DFT results

| formula | space group | case | functional | remark | result | observed |
|---|---|---|---|---|---|---|
| Mg2SnGeO6 | R3 | neutral Mg-on-Ge antisite, 40-atom cell, from the pure elements | PW91 | doubtful: it includes the strain energy of another functional's geometry | defect formation energy 2.11 eV | - |
| monoclinic PtCoGeSi | P21 | - | PET-OMat-S (machine-learned potential) | - | lowest optical phonon at the zone centre (negative if imaginary) 68.64 cm⁻¹ | - |
| Ru | - | (111) film, thickness of about 11 Å, with substitution of the outermost Ru by Ir | DFT (PBE) | - | computed band gap 0.00 eV | - |
| triclinic Ga6AsP3N2 | P1 | - | DFT-LDA | - | volume 16.8 Å³ per atom | - |
| rock-salt MnO(001) surface | - | 11.1-Å-thick slab | DFT-LDA | not the ground state; doubtful: it includes the strain energy of another functional's geometry | surface energy 1.11 J/m² | - |
| orthorhombic AlYSi(110) surface | Cmcm | 11.2-Å-thick slab | DFT (PBE) | - | surface energy 1.40 J/m² | - |
| NiAs-type MgTe(10-10) surface | P63/mmc | 10.9-Å-thick slab | HSE06 hybrid DFT | - | computed band gap 2.10 eV | bulk MgTe (phase not stated): band gap 3.49 eV |
| HfZrCN | R3m | - | vdW-DF | - | computed band gap 0.00 eV | - |
| monoclinic Sn2CdZn3O8 | Pm | neutral native O interstitial (O_i), 28-site supercell, all Δμ = 0 relative to the elemental phases | SevenNet-0 (machine-learned potential) | - | defect formation energy 1.49 eV | - |
| cubic SnPtCdLi(110) surface | F-43m | 6.9-Å-thick slab | WC | doubtful | density of states within about 0.2 eV of the Fermi level 0.376 states/eV per atom | - |
| monoclinic PtIrSi2 | P21/m | neutral Si on the Ir site (Si_Ir), 32-site supercell, all Δμ = 0 relative to the elemental phases | PW91 | doubtful: it includes the strain energy of another functional's geometry | defect formation energy 2.99 eV | - |
| orthorhombic BC2N | Pmm2 | Se at the B position (Se_B), 1 of 8 replaced | mBJ | - | computed widest gap near the Fermi level 0.541 eV; computed gap between filled and empty levels 0.000 eV | undoped BC2N (phase not stated): band gap 2.0 eV |
| orthorhombic Sn2Sr3O7 | Cmcm | - | DFT (PBEsol) | - | computed widest gap near the Fermi level 2.397 eV; computed gap between filled and empty levels 2.397 eV | - |
| tetragonal BiBa4Sb | I4mm | - | DFT (PBE) | - | density of states within about 0.4 eV of the Fermi level 0.613 states/eV per atom | - |
| rhombohedral GaAgNBr(11-20) surface | R3m | 10.0-Å-thick slab | PBE0+D3(BJ)-ATM | - | computed smallest direct gap 2.281 eV | - |
| cubic Al4SbP3 | P-43m | Sn at the Sb position (Sn_Sb), 1 of 4 replaced | MACE-MPA-0 (machine-learned potential) | - | substitution energy 0.87 eV | - |